Relaxed structures from a DFT study of the reaction HCOOH* → COOH* + H* on Ir(211) precovered with 9.1 CO per nm²

They can include metastable forms and reference structures, such as a clean host or a free molecule. Learned potentials proposed many of the starting structures, and made any amorphous part.

A slab (C10Ir72O10), relaxed in rev-vdW-DF2 with the first 36 atoms held:
92
Lattice="10.5678 0 0 -2.1136 10.3543 0 0 0 25" pbc="T T F"
Ir 9.511 0.863 6
Ir 7.397 2.589 6
Ir 5.284 4.314 6
Ir 3.17 6.04 6
Ir 1.057 7.766 6
Ir -1.057 9.492 6
Ir 3.523 0 6.788
Ir 1.409 1.726 6.788
Ir -0.705 3.451 6.788
Ir 7.75 5.177 6.788
Ir 5.636 6.903 6.788
Ir 3.523 8.629 6.788
Ir 5.988 0.863 7.575
Ir 3.875 2.589 7.575
Ir 1.761 4.314 7.575
Ir -0.352 6.04 7.575
Ir 8.102 7.766 7.575
Ir 5.988 9.492 7.575
Ir 0 0 8.363
Ir 8.454 1.726 8.363
Ir 6.341 3.451 8.363
Ir 4.227 5.177 8.363
Ir 2.114 6.903 8.363
Ir 0 8.629 8.363
Ir 2.466 0.863 9.151
Ir 0.352 2.589 9.151
Ir 8.806 4.314 9.151
Ir 6.693 6.04 9.151
Ir 4.579 7.766 9.151
Ir 2.466 9.492 9.151
Ir 7.045 0 9.938
Ir 4.932 1.726 9.938
Ir 2.818 3.451 9.938
Ir 0.705 5.177 9.938
Ir -1.409 6.903 9.938
Ir 7.045 8.629 9.938
Ir 9.504 0.847 10.7
Ir 7.383 2.578 10.7
Ir 5.274 4.309 10.709
Ir 3.161 6.028 10.715
Ir 1.047 7.754 10.715
Ir -1.06 9.481 10.709
Ir 1.409 1.708 11.474
Ir 9.858 3.444 11.459
Ir 7.732 5.174 11.474
Ir 5.629 6.889 11.517
Ir 3.512 8.616 11.506
Ir 1.397 10.344 11.517
Ir 5.982 0.856 12.297
Ir 3.869 2.579 12.302
Ir 1.773 4.317 12.294
Ir -0.353 6.052 12.294
Ir 8.094 7.758 12.301
Ir 5.983 9.483 12.297
Ir 10.549 0.009 13.074
Ir 8.466 1.74 13.075
Ir 6.354 3.435 13.074
Ir 4.226 5.163 13.051
Ir 2.106 6.894 13.063
Ir -0.013 8.625 13.05
Ir 0.314 2.578 13.751
Ir 8.803 4.275 13.751
Ir 2.387 0.839 13.984
Ir 6.686 5.957 13.984
Ir 4.551 7.723 13.957
Ir 2.43 9.456 13.957
Ir 7.125 0.097 14.601
Ir 4.936 1.742 14.6
Ir 2.831 3.492 14.592
Ir 0.629 5.085 14.623
Ir -1.37 6.925 14.592
Ir 7.058 8.633 14.6
C 1.774 0.583 15.716
C 6.557 5.306 15.716
C 4.246 7.241 15.722
C 2.028 9.073 15.727
C 7.741 0.839 16.191
C 3.073 3.873 16.402
C 0.338 4.738 16.43
C -1.037 7.255 16.397
C 5.021 1.752 16.463
C 7.041 8.699 16.464
O 1.385 0.446 16.795
O 6.5 4.898 16.795
O 4.093 6.952 16.828
O 1.783 8.874 16.837
O 8.191 1.381 17.108
O 3.244 4.141 17.512
O 0.118 4.476 17.533
O -0.801 7.489 17.504
O 5.071 1.738 17.618
O 7.009 8.729 17.619
